* TiPtS2Se2 [Pm, #6]: PBEsol+DMFT largest lasting magnetic moment of any d shell in the paramagnetic regime 0.000 Bohr magnetons, largest instantaneous d-shell moment m_inst 1.471 Bohr magnetons
* FeAlSi [I4mm], neutral Si vacancy, 27-atom cell: PBEsol+DMFT largest lasting magnetic moment of any d shell in the paramagnetic regime 0.642 Bohr magnetons, largest instantaneous d-shell moment m_inst 1.700 Bohr magnetons
* MoMn2Al(110) [Fm-3m, #225], 8.2 Å film: PBEsol+DMFT largest lasting magnetic moment of any d shell in the paramagnetic regime 3.321 Bohr magnetons, largest instantaneous d-shell moment m_inst 3.530 Bohr magnetons
* TiWAg3Al3 [Pmmm]: PBEsol+DMFT largest lasting magnetic moment of any d shell in the paramagnetic regime 0.307 Bohr magnetons, largest instantaneous d-shell moment m_inst 1.710 Bohr magnetons, quasiparticle mass enhancement 1.114
* CoNiZnGe [F-43m, #216], neutral V_Zn, 32-atom cell: PBEsol+DMFT largest lasting magnetic moment of any d shell in the paramagnetic regime 0.394 Bohr magnetons, largest instantaneous d-shell moment m_inst 1.399 Bohr magnetons
* Pd6BiO8 [Fm-3m, #225]: PBEsol+DMFT largest lasting magnetic moment of any d shell in the paramagnetic regime 0.042 Bohr magnetons, largest instantaneous d-shell moment m_inst 0.866 Bohr magnetons
* Fe2PtPd(110) [P4/mmm, #123], 3.8 Å film: PBEsol+DMFT largest lasting magnetic moment of any d shell in the paramagnetic regime 2.893 Bohr magnetons, largest instantaneous d-shell moment m_inst 3.009 Bohr magnetons
* NiAs-type cobalt monoantimonide(11-20), 3.8 Å film: PBEsol+DMFT largest lasting magnetic moment of any d shell in the paramagnetic regime 0.450 Bohr magnetons, largest instantaneous d-shell moment m_inst 1.473 Bohr magnetons, quasiparticle mass enhancement 1.749
* PdNi4AlP [P4/mmm, #123], Pt_Pd, 1 in 4: PBEsol+DMFT largest lasting magnetic moment of any d shell in the paramagnetic regime 0.028 Bohr magnetons, largest instantaneous d-shell moment m_inst 0.985 Bohr magnetons
* epsilon-iron monosilicide: PBEsol+DMFT largest lasting magnetic moment of any d shell in the paramagnetic regime 0.280 Bohr magnetons, largest instantaneous d-shell moment m_inst 1.601 Bohr magnetons
* MgSc2MnO6 [R-3], Cu substituting for Mg, 1 in 4: PBEsol+DMFT largest lasting magnetic moment of any d shell in the paramagnetic regime 2.955 Bohr magnetons, largest instantaneous d-shell moment m_inst 3.153 Bohr magnetons
* Co2AlGe2(0001) [P-3m1, #164], 4.7 Å film: PBEsol+DMFT largest lasting magnetic moment of any d shell in the paramagnetic regime 0.166 Bohr magnetons, largest instantaneous d-shell moment m_inst 1.385 Bohr magnetons, quasiparticle mass enhancement 1.337